## ClCrO (Pmmn), free-standing 2D crystal, thickness of 2 layers
r²SCAN+rVV10 results
EA: 5.0 eV

## lanthanum yttrium oxide LaYO3 (P2/m), neutral native Y interstitial (Y_{i}), 30-atom supercell, referenced to the pure elements
PBE results
remark: doubtful: it includes the strain energy of another functional's geometry
defect formation energy: 5.7 eV

## D023 ZrAl3 (I4/mmm), (100) surface, 8.0 Å film
r2SCAN results
E_vac − E_F: 4.3 eV
experiment: ZrAl3 (phase not stated): work function = 3.31 eV (1400 K, approximate)

## ThRh2Si2 (I4/mmm), (100) surface, 6.1 Å film
r2SCAN results
DOS within ~0.2 eV of E_F: 0.729 states/eV per atom

## zirconium tantalum carbide ZrTaC2 (R-3m), neutral vacant Ta site (VTa), 28-atom supercell, referenced to the pure elements
PBEsol results
defect formation energy: 6.9 eV

## cerium zirconium oxide CeZr3O8 (Pm-3m)
r2SCAN results
B_0: 239 GPa

## Mg2Na4SSe3 (Fmm2)
PBEsol+D3(BJ) results
remark: doubtful
directionally averaged hole effective mass (harmonic mean): 0.950 mₑ

## Ga4S3Se (P3m1), neutral vacant Se site (VSe), referenced to the elemental phases, 32 atoms per supercell, biaxial ε_∥ = -2.4% in (0001)
LDA results
remark: doubtful: it includes the strain energy of another functional's geometry
defect formation energy: 2.3 eV

## Hf2AuAl3 intermetallic (R-3m), neutral Hf on the Al site (HfAl), 24-atom supercell, referenced to the pure elements
LDA results
defect formation energy: 1.2 eV

## MoSTe3V (P3m1), substitutional Br impurity at the Te site (Br_{Te}) (site 2 of 3), 1 of 12 replaced
r2SCAN results
DOS within ~0.4 eV of E_F: 0.269 states/eV per atom
spin polarization near the Fermi level: 34.83 %
net magnetic moment of the simulation cell (spin only): 4.877 μ_B
maximum local spin moment: 1.469 μ_B

## MoNbS2Se2, free-standing 2D crystal
PBE+SOC results
remark: doubtful
DOS within ~0.4 eV of E_F: 0.500 states/eV per atom

## CdPbSeTe (R3m), (11-20) surface, t_film = 6.5 Å
PBE results
ionization potential: 5.0 eV

## lead zirconium titanium oxide Pb2ZrTiO6 (Pm)
B3LYP results
calculated largest eigenvalue gap in the neighborhood of the Fermi level: 3.989 eV
calculated HOMO-LUMO gap: 3.989 eV

## CNNbTa (R3m)
PBEsol results
DOS within ~0.4 eV of E_F: 0.309 states/eV per atom

## ZrTiS4 (P21/m)
PBEsol results
calculated band-gap energy: 0.4 eV

## NaAgCo2O4 (C2/m)
PBE results
cell volume per atom: 10 Å³ per atom

## α-LiGaO2 (R-3m), (11-20) surface, 5.8 Å film
PBEsol results
ionization potential: 6.1 eV

## C16 RhZr2, (101) surface, t_film = 8.4 Å
r²SCAN+SOC results
remark: doubtful: it includes the strain energy of another functional's geometry
surface energy σ: 1.8 J/m²

## magnesium gallium aluminum oxide MgGaAlO4 (Imma), substitutional Na impurity at the Mg site (NaMg), 1 of 4 replaced
PBE results
substitutional energy: 4.6 eV

## Br3ClTi (P2)
PBE+D3(BJ) results
E_mix (ref. TiCl4 and TiBr4, both P2/c): 1.891 meV per atom

## lithium indium telluride LiInTe2 (P3m1), neutral vacant Te site (VTe) (next to 1 In and 3 Li), 36-atom simulation cell
PBEsol results
mean radial shift ⟨Δr⟩ of the defect's first neighbours (negative if inward): -0.268 Å
largest displacement magnitude among host-lattice atoms: 0.665 Å

## CHfN2Ti2 (I4/mmm), (110) surface, t_film = 8.8 Å
PBEsol results
DOS within ~0.2 eV of E_F: 0.298 states/eV per atom

## Zn2SSe (P3m1), As substituting for Se, under +3% of biaxial strain in the (0001) plane, 25% As
PBEsol results
a-axis length: 3.997 Å
c-axis lattice parameter: 6.311 Å
mean dopant-site bond length (CN = 4): 2.423 Å
volumetric strain based on volume per atom: 0.727 %

## KO4I (I41/a), neutral I vacancy, 24-atom cell, from the pure elements
PET-OMat-S+D3(BJ) (machine-learned potential) results
defect formation energy: 2.6 eV